* alpha-Al2O3, Mg substituting for Al (Mg_Al), charge +1, spin 1, about C1 symmetry, nucleus: Al with 6 O at 1.82 to 1.98 Å, 1.87 Å from the atom with the most spin: DD-PBE0 on HSE06 geometries (remark: the isotropic part lacks core polarization) isotropic ²⁷Al HFCC -11.9 MHz, ²⁷Al dipolar hyperfine coupling b (A_∥ = a_iso + 2b) 0.54 MHz
* TaN(001)/amorphous HfO2/TaN(001) with an excess of 4.8 O atoms nm⁻², Hf atom (bonded to 6 O at 2.03 to 2.19 Å; bonded to the added O; 3.6 Å into the amorphous HfO2 from the electrode's outer plane) at interstitial O (2.2 Å into the amorphous HfO2 from the electrode's outer plane) in a stack: r²SCAN (remark: one small model of the interface; the stack has a lower, rebuilt form) Bader atomic charge Q_B(Hf) in the electronic ground state 2.69 e
* clean Mo(110) surface, reaction Mo(NtBu)2(NMe2)2 → Mo(NtBu)(NMe2)2* + NtBu* (Mo(NtBu)2(NMe2)2 = bis(tert-butylimido)bis(dimethylamido)molybdenum) at a full inhibitor layer of butanal (bound by butanal → C4H7O* + ½ H2; 5.9 per nm²), surface cell area 1.54 nm²: r2SCAN+rVV10 (remark: not checked against measurements; a structure isn't fully relaxed; a surface atom is drawn up, over an unknown barrier; from a constrained structure, not a true saddle; its electronic state is in doubt; the inhibitors move aside, over an unknown barrier) apparent barrier (transition state vs. separated reactants) 5.46 eV, E_TS − E_IS, with the adsorbed state as initial state (IS) 6.15 eV, change in transition-state energy on inhibition, inhibited minus uninhibited, most favourable site on each surface 10.28 eV
* wurtzite ZnO (P63mc), interstitial Li, charge +1, no free-carrier scattering, 1e20 defects/cm³, averaged over directions: HSE06 (partly with r2SCAN force constants) + T-matrix and Boltzmann transport (remark: the same calculation in r2SCAN missed its lab check on dopants that give free carriers; the defect's scattering is probably a little low) relative decrease in lattice thermal conductivity κ_L at 300 K 21 %, increase in inverse thermal conductivity at 300 K 5.0 m K/kW